Relaxed structures from a DFT study of an ordered monolayer of the thiol C6H5F9S (R-SH → RS* + H*, R = 1H,1H,2H,2H-perfluorohexyl, H* on a surface anion) on bare monoclinic ZrO2(-111)

They can include metastable forms, forms that only their symmetry keeps from distorting, and reference structures, such as a clean host or a free molecule. Many lattices were held, and may come from another functional. Learned potentials proposed many of the starting structures, and made any amorphous part.

A slab (18 C, 27 F, 15 H, 48 O, 3 S and 24 Zr atoms), relaxed in rev-vdW-DF2 with the first 24 atoms held:
135
Lattice="6.9894 11.1149 0 -5.6504 3.705 0 0 0 36" pbc="T T F"
O -3.968 3.232 1
O 2.352 6.937 1
O -0.619 7.852 1.446
O 5.701 11.557 1.446
O -1.214 4.237 1.537
O -0.545 11.647 1.537
Zr -2.443 2.347 1.899
O 2.582 4.364 1.926
Zr -1.773 9.757 1.899
O 3.251 11.774 1.926
O -3.85 5.732 2.142
O 2.47 9.437 2.142
Zr -1.819 6.304 2.155
Zr 4.501 10.009 2.155
Zr 0.657 3.833 2.431
Zr -5.062 4.058 2.428
Zr 1.258 7.763 2.428
Zr 1.326 11.243 2.431
O 0.226 5.848 2.948
O 0.895 13.258 2.948
O -0.562 2.257 3.149
O 0.108 9.667 3.149
O -3.377 3.098 3.498
O 2.943 6.803 3.498
O 4.434 10.371 4.142
O -1.882 6.666 4.152
O 1.058 3.924 4.537
O 1.718 11.328 4.523
O -5.408 4.015 4.754
O 0.914 7.72 4.755
Zr -0.104 5.778 5.069
Zr 0.571 13.183 5.051
O -1.4 4.165 5.215
O 4.92 7.873 5.213
Zr -0.275 2.315 5.332
Zr 0.389 9.725 5.34
Zr -3.364 3.569 5.512
Zr 2.955 7.289 5.511
O -2.222 1.714 5.61
O -1.558 9.139 5.616
Zr -2.84 7.556 5.803
Zr 3.456 11.263 5.778
O -3.858 5.578 6.095
O 2.451 9.294 6.097
O 2.317 13.1 6.328
O 1.657 5.706 6.357
O 5.193 10.298 6.646
O -1.092 6.62 6.673
O -0.229 2.815 7.383
O 0.449 10.228 7.389
O -3.004 3.627 7.667
O 3.294 7.402 7.679
O -3.226 7.446 7.908
O 3.1 11.167 7.89
Zr -4.153 5.484 8.246
Zr 2.161 9.212 8.278
O -5.405 3.868 8.464
Zr 2.076 5.774 8.512
Zr 2.759 13.174 8.525
O 0.926 7.586 8.627
Zr 5.237 10.697 8.6
Zr -1.09 6.994 8.685
Zr -1.292 3.575 8.992
O 0.168 5.162 9.024
O -1.545 8.989 8.977
Zr -0.635 11.041 8.994
O 0.838 12.61 9.044
O -2.185 1.522 9.068
O -2.347 5.438 9.28
O 3.977 9.216 9.357
O 0.385 2.572 9.976
O 1.038 10.03 9.992
H 0.708 9.365 10.629
H 0.281 1.919 10.698
S -3.344 3.327 10.9
S 3.358 6.675 10.989
H 2.363 3.981 11.33
H 4.248 12.14 11.379
S -0.978 7.163 11.546
H -3.033 5.941 11.619
H 2.387 8.835 11.589
H -0.629 5.867 11.725
C -2.75 6.95 11.945
H 1.815 12.167 11.948
C 3.853 12.975 11.982
C 2.959 8.064 12.122
H 3.911 8.523 12.431
H -2.375 2.114 12.733
C 2.571 12.509 12.676
F 6.694 10.654 12.808
F 0.482 4.459 12.999
H 1.404 6.841 13.023
F 0.561 2.253 13.196
C 2.2 7.53 13.34
H 2.822 11.647 13.317
C -3.043 7.174 13.427
F 0.668 9.359 13.359
C 1.924 13.578 13.547
C 1.114 3.421 13.679
H -2.672 8.156 13.76
H -2.565 6.403 14.047
H 2.879 6.975 14.006
F -4.122 3.314 14.085
C 1.544 8.63 14.148
F 0.23 12.063 14.219
F 2.481 9.528 14.621
C 1.118 12.977 14.738
F -1.359 4.661 14.92
F -0.117 7.114 14.904
F 4.98 10.843 14.863
F -1.379 2.449 15.039
C 0.74 3.549 15.187
C 0.749 8.073 15.372
F -1.048 9.64 15.393
C -0.786 3.576 15.528
F 2.004 12.316 15.547
C 5.964 10.271 15.623
F 1.301 4.712 15.653
F 1.315 2.5 15.851
F -0.181 0.13 16.072
F 1.65 7.472 16.211
C -0.095 9.08 16.207
F 4.458 8.636 16.562
F 0.722 10.06 16.683
C 5.27 9.666 16.888
C -1.144 3.667 17.048
F -1.755 7.541 17.028
F -2.491 3.733 17.161
C -0.864 8.478 17.43
F 4.524 10.636 17.466
F -0.608 4.776 17.605
F -0.705 2.581 17.717
F 0.535 12.94 17.783
F -1.541 9.479 18.037
F -0.016 7.924 18.321

A slab (18 C, 27 F, 15 H, 48 O, 3 S and 24 Zr atoms), relaxed in rev-vdW-DF2 with the first 24 atoms held:
135
Lattice="6.9894 11.1149 0 -5.6504 3.705 0 0 0 36" pbc="T T F"
O -3.968 3.232 1
O 2.352 6.937 1
O -0.619 7.852 1.446
O 5.701 11.557 1.446
O -1.214 4.237 1.537
O -0.545 11.647 1.537
Zr -2.443 2.347 1.899
O 2.582 4.364 1.926
Zr -1.773 9.757 1.899
O 3.251 11.774 1.926
O -3.85 5.732 2.142
O 2.47 9.437 2.142
Zr -1.819 6.304 2.155
Zr 4.501 10.009 2.155
Zr 0.657 3.833 2.431
Zr -5.062 4.058 2.428
Zr 1.258 7.763 2.428
Zr 1.326 11.243 2.431
O 0.226 5.848 2.948
O 0.895 13.258 2.948
O -0.562 2.257 3.149
O 0.108 9.667 3.149
O -3.377 3.098 3.498
O 2.943 6.803 3.498
O 4.428 10.377 4.142
O -1.885 6.652 4.161
O 1.062 3.91 4.536
O 1.706 11.32 4.518
O -5.403 4.022 4.732
O 0.917 7.712 4.769
Zr -0.103 5.768 5.082
Zr 0.557 13.187 5.059
O -1.394 4.161 5.242
O 4.917 7.879 5.246
Zr -0.265 2.301 5.294
Zr 0.393 9.717 5.334
Zr -3.371 3.556 5.512
Zr 2.954 7.273 5.515
O -2.219 1.73 5.597
O -1.562 9.124 5.59
Zr -2.83 7.54 5.824
Zr 3.45 11.288 5.775
O -3.854 5.558 6.117
O 2.47 9.3 6.099
O 2.301 13.108 6.291
O 1.663 5.675 6.364
O 5.227 10.404 6.65
O -1.094 6.604 6.7
O -0.21 2.774 7.355
O 0.421 10.156 7.374
O -3.053 3.597 7.695
O 3.285 7.376 7.671
O 3.124 11.206 7.894
O -3.207 7.402 7.958
Zr -4.106 5.45 8.279
Zr 2.137 9.203 8.264
Zr 2.093 5.764 8.546
Zr 5.193 10.736 8.62
Zr 2.685 13.152 8.618
O -5.407 3.891 8.713
Zr -1.086 6.958 8.735
O 0.925 7.579 8.65
O 0.697 12.617 8.787
Zr -1.227 3.534 8.884
O 0.166 5.15 8.942
O -1.512 8.963 8.985
Zr -0.657 11.017 8.971
O -2.208 1.652 9.243
O -2.342 5.335 9.387
O 3.946 9.237 9.35
O 1.097 10.144 9.93
O 0.428 2.646 9.97
H 1.684 10.777 10.426
H 0.284 1.973 10.665
S 3.217 6.675 10.94
S 2.704 12.778 11.171
H 1.618 8.423 11.374
H 0.314 12.299 11.398
H 5.794 11.064 11.516
S -0.711 7.113 11.576
H 3.278 8.975 11.588
H -1.121 8.408 11.726
C 2.585 8.152 11.814
H -2.136 5.27 11.947
H -3.082 6.76 11.922
C 1.072 12.82 12.011
F -4.792 4.698 12.285
C -2.169 6.301 12.326
C 6.121 10.472 12.391
H 1.198 12.225 12.926
H 5.213 10.295 12.989
C 0.067 0.255 13.177
C 2.437 7.979 13.326
F 0.842 9.763 13.311
F -1.762 1.76 13.468
H 1.68 7.216 13.567
F 2.973 10.273 13.682
H 3.386 7.679 13.803
F 1.943 4.405 13.906
C -2.177 6.27 13.855
C 2.004 9.307 13.921
F -4.702 3.251 13.957
C -0.624 1.322 14.097
F 0.21 2.398 14.235
H -2.915 5.521 14.181
H -1.196 5.968 14.26
F -1.568 8.538 14.257
C -2.554 7.599 14.481
F 5.323 10.759 15.438
F 1.577 11.714 15.437
C -0.985 0.829 15.534
C 1.733 9.307 15.452
F -0.289 10.556 15.699
F 0.924 8.246 15.752
F 3.897 13.063 15.848
C -2.787 7.514 16.027
C 1.038 10.597 16.012
F 2.932 9.133 16.096
F 0.163 0.619 16.238
F 2.756 6.187 16.195
F 0.847 5.051 16.296
F -3.559 6.416 16.301
C -1.859 1.818 16.374
F -1.277 3.04 16.429
F -1.568 7.33 16.625
C 2.164 5.049 16.664
F -1.969 1.336 17.631
C 1.145 10.771 17.561
F 2.405 11.09 17.927
F 0.321 11.773 17.946
C 2.206 5.118 18.224
F 0.775 9.635 18.193
F 1.422 6.143 18.63
F -2.189 9.041 18.666
F 1.738 3.971 18.765

A slab (18 C, 27 F, 15 H, 48 O, 3 S and 24 Zr atoms), relaxed in rev-vdW-DF2 with the first 24 atoms held:
135
Lattice="6.9894 11.1149 0 -5.6504 3.705 0 0 0 36" pbc="T T F"
O -3.968 3.232 1
O 2.352 6.937 1
O -0.619 7.852 1.446
O 5.701 11.557 1.446
O -1.214 4.237 1.537
O -0.545 11.647 1.537
Zr -2.443 2.347 1.899
O 2.582 4.364 1.926
Zr -1.773 9.757 1.899
O 3.251 11.774 1.926
O -3.85 5.732 2.142
O 2.47 9.437 2.142
Zr -1.819 6.304 2.155
Zr 4.501 10.009 2.155
Zr 0.657 3.833 2.431
Zr -5.062 4.058 2.428
Zr 1.258 7.763 2.428
Zr 1.326 11.243 2.431
O 0.226 5.848 2.948
O 0.895 13.258 2.948
O -0.562 2.257 3.149
O 0.108 9.667 3.149
O -3.377 3.098 3.498
O 2.943 6.803 3.498
O -1.884 6.675 4.144
O 4.445 10.386 4.153
O 1.049 3.916 4.522
O 1.733 11.333 4.536
O 0.914 7.731 4.748
O -5.409 4.016 4.762
Zr -0.101 5.778 5.055
Zr 0.563 13.189 5.082
O -1.403 4.171 5.198
O 4.916 7.87 5.18
Zr -0.277 2.322 5.342
Zr 0.393 9.733 5.321
Zr -3.364 3.594 5.501
Zr 2.953 7.279 5.501
O -2.221 1.727 5.641
O -1.543 9.134 5.62
Zr -2.855 7.563 5.783
Zr 3.494 11.248 5.797
O -3.872 5.598 6.093
O 2.456 9.293 6.101
O 1.649 5.693 6.299
O 2.336 13.105 6.346
O -1.111 6.609 6.662
O 5.198 10.264 6.698
O -0.221 2.858 7.394
O 0.476 10.309 7.378
O 3.308 7.346 7.634
O -2.998 3.708 7.652
O -3.214 7.467 7.896
O 3.111 11.183 7.941
Zr 2.207 9.182 8.243
Zr -4.177 5.511 8.273
O -5.447 3.856 8.402
Zr 2.069 5.763 8.515
O 0.92 7.602 8.484
Zr 2.823 13.236 8.457
Zr -1.083 6.999 8.634
Zr 5.199 10.806 8.73
O -2.205 1.642 8.993
Zr -1.289 3.646 9.014
O 0.148 5.219 9.025
O -1.474 8.993 8.96
Zr -0.656 10.923 8.962
O -2.349 5.501 9.296
O 4.042 9.13 9.257
O 0.984 12.535 9.331
O 0.366 2.598 9.967
O 1.072 9.96 9.952
H 0.819 13.05 10.231
H 1.563 10.527 10.578
H 0.352 2.019 10.757
S -3.348 3.511 10.838
S 2.969 6.515 10.843
H 1.198 8.14 11.01
F -1.092 7.235 11.282
S 5.824 10.731 11.39
H 3.734 12.27 11.46
C 1.767 7.552 11.738
H 4.435 8.758 11.699
C 3.446 13.204 11.973
H 0.723 5.666 12.131
H 2.373 13.181 12.22
F 2.139 3.548 12.336
C 4.654 9.65 12.305
H 2.296 8.257 12.39
H 3.707 10.19 12.466
C 0.824 6.671 12.569
C -0.545 7.292 12.59
F -0.501 8.614 12.934
H -1.733 1.721 13.13
F -1.615 5.261 13.129
C -2.684 2.268 13.237
H -2.45 3.325 13.399
C -1.548 6.572 13.533
H 0.577 12.434 13.486
H 1.185 6.555 13.602
C -2.996 7.144 13.599
C 5.277 9.264 13.647
F -4.36 5.174 13.758
F 4.115 7.194 13.792
F 2.715 4.677 14.168
H 5.51 10.16 14.238
F 3.16 11.597 14.323
C 1.619 2.601 14.418
C 4.404 8.356 14.485
C 3.596 12.902 14.481
F 0.496 3.35 14.556
F 2.464 13.661 14.729
F -1.022 6.609 14.796
F 3.185 8.94 14.788
F 0.452 10.777 15.521
F -1.417 1.046 15.57
F -3.567 5.988 15.642
C -2.512 1.86 15.763
C -0.569 11.642 15.826
F -2.068 3.151 15.884
F 3.279 6.406 16.258
F 5.627 9.051 16.408
C 4.143 7.266 16.88
F 3.159 11.374 16.965
C 3.798 12.572 17.111
F 2.879 13.528 17.438
F 3.417 8.238 17.503
F -0.229 9.022 17.468
C -0.754 10.156 17.98
F 5.601 11.371 18.167
C 4.775 12.427 18.325
F -1.47 2.431 18.481
F 0.238 10.897 18.524
F -1.631 9.819 18.954
F 4.044 12.236 19.447

A slab (6 C, 9 F, 5 H, 24 O, 1 S and 12 Zr atoms), relaxed in rev-vdW-DF2 with the first 12 atoms held:
57
Lattice="6.3199 3.705 0 -5.6504 3.705 0 0 0 36" pbc="T T F"
O -3.968 3.232 1
O 5.032 4.147 1.446
O -1.214 4.237 1.537
Zr -2.443 2.347 1.899
O 2.582 4.364 1.926
O 1.8 2.027 2.142
Zr 3.832 2.599 2.155
Zr 0.589 0.353 2.428
Zr 0.657 3.833 2.431
O 0.226 5.848 2.948
O -0.562 2.257 3.149
O -3.377 3.098 3.498
O 3.768 2.967 4.148
O 1.052 3.916 4.526
O 0.242 0.315 4.754
Zr -0.1 5.774 5.059
O -1.401 4.17 5.211
Zr -0.278 2.318 5.336
Zr -3.367 3.576 5.51
O -2.222 1.721 5.614
Zr 2.798 3.857 5.789
O 1.787 1.882 6.098
O 1.652 5.695 6.317
O 4.546 2.903 6.673
O -0.223 2.834 7.387
O -3.009 3.667 7.661
O 2.441 3.75 7.908
Zr 1.506 1.785 8.258
Zr 2.09 5.762 8.528
O 0.255 0.177 8.554
Zr 4.571 3.284 8.645
O -2.14 1.571 8.979
Zr -1.306 3.593 8.988
O 0.149 5.2 9.047
O -2.356 5.471 9.355
O 0.402 2.629 9.969
H 0.925 3.148 10.609
S -3.332 2.783 10.88
H 0.548 0.726 11.043
F 4.48 3.646 11.512
C -4.54 3.825 11.764
H 0.653 5.679 12.05
H -4 4.51 12.429
C 0.832 6.633 12.573
C 5.141 3.592 12.748
F 2.066 3.321 12.763
F -1.045 1.182 13.187
F -1.59 5.254 13.28
H 1.249 6.398 13.563
C 4.196 2.839 13.731
C 2.767 3.432 13.936
F 2.864 4.752 14.27
F 1.825 1.416 14.874
F 0.652 3.272 14.993
F -0.84 6.508 14.958
C 1.902 2.756 15.053
F 2.413 3.003 16.276

A slab (6 C, 9 F, 5 H, 24 O, 1 S and 12 Zr atoms), relaxed in rev-vdW-DF2 with the first 12 atoms held:
57
Lattice="6.3199 3.705 0 -5.6504 3.705 0 0 0 36" pbc="T T F"
O -3.968 3.232 1
O 5.032 4.147 1.446
O -1.214 4.237 1.537
Zr -2.443 2.347 1.899
O 2.582 4.364 1.926
O 1.8 2.027 2.142
Zr 3.832 2.599 2.155
Zr 0.589 0.353 2.428
Zr 0.657 3.833 2.431
O 0.226 5.848 2.948
O -0.562 2.257 3.149
O -3.377 3.098 3.498
O 3.766 2.959 4.147
O 1.05 3.918 4.528
O 0.242 0.311 4.754
Zr -0.099 5.773 5.053
O -1.398 4.166 5.223
Zr -0.28 2.313 5.342
Zr -3.367 3.574 5.514
O -2.228 1.719 5.608
Zr 2.79 3.857 5.787
O 1.787 1.877 6.099
O 1.649 5.7 6.332
O 4.543 2.906 6.655
O -0.235 2.792 7.398
O -3.005 3.665 7.674
O 2.431 3.748 7.894
Zr 1.503 1.785 8.267
Zr 2.086 5.766 8.542
O 0.257 0.167 8.56
Zr 4.573 3.279 8.613
O -2.168 1.541 8.996
Zr -1.304 3.587 9.008
O 0.147 5.193 9.037
O -2.347 5.489 9.365
O 0.408 2.619 9.962
H 0.88 3.075 10.685
S -3.18 2.84 10.904
H 1.021 1.032 11.435
H -2.157 5.379 11.647
C -3.893 4.139 11.988
C -2.726 4.986 12.504
F 1.71 3.338 12.592
F 4.415 3.755 12.722
H -4.408 3.631 12.817
H -2.045 4.366 13.108
C 2.516 2.47 13.337
C 3.749 3.288 13.831
F -1.139 2.284 14.004
F 2.519 5.308 14.232
F 1.778 2.1 14.438
F -1.064 6.131 14.494
C 3.465 4.49 14.787
C -1.614 1.677 15.118
F -0.627 0.941 15.672
F -1.989 2.635 15.995
F 2.989 4.008 15.97

A slab (6 C, 9 F, 5 H, 24 O, 1 S and 12 Zr atoms), relaxed in rev-vdW-DF2 with the first 12 atoms held:
57
Lattice="6.3199 3.705 0 -5.6504 3.705 0 0 0 36" pbc="T T F"
O -3.968 3.232 1
O 5.032 4.147 1.446
O -1.214 4.237 1.537
Zr -2.443 2.347 1.899
O 2.582 4.364 1.926
O 1.8 2.027 2.142
Zr 3.832 2.599 2.155
Zr 0.589 0.353 2.428
Zr 0.657 3.833 2.431
O 0.226 5.848 2.948
O -0.562 2.257 3.149
O -3.377 3.098 3.498
O 3.764 2.954 4.15
O 1.049 3.922 4.531
O 0.241 0.305 4.754
Zr -0.103 5.773 5.059
O -1.399 4.167 5.235
Zr -0.281 2.308 5.336
Zr -3.368 3.569 5.513
O -2.235 1.717 5.595
Zr 2.788 3.854 5.795
O 1.792 1.872 6.092
O 1.643 5.697 6.354
O 4.554 2.926 6.664
O -0.237 2.761 7.379
O -3.034 3.648 7.672
O 2.413 3.738 7.895
Zr 1.49 1.776 8.262
Zr 2.084 5.758 8.549
Zr 4.561 3.273 8.631
O 0.257 0.157 8.652
O -2.21 1.529 9.028
Zr -1.304 3.598 8.986
O 0.153 5.167 9.012
O -2.34 5.475 9.31
O 0.383 2.604 9.975
H 0.084 1.929 10.614
S -2.97 3.007 10.969
H 2.052 1.629 11.318
F 3.952 3.448 11.728
C -3.242 4.522 11.963
H -1.053 4.73 12.006
C -1.928 4.951 12.641
H -4.003 4.307 12.723
F -0.648 1.51 12.948
C 3.742 2.737 12.913
F 2.538 3.168 13.423
F 0.4 6.354 13.461
H -1.78 4.411 13.59
C 4.862 3.18 13.9
C -1.249 1.015 14.075
F -2.45 1.641 14.244
F -1.07 6.346 15.129
F -0.098 2.759 15.199
F 0.836 0.769 15.254
C -0.346 1.43 15.284
F -0.957 1.183 16.459
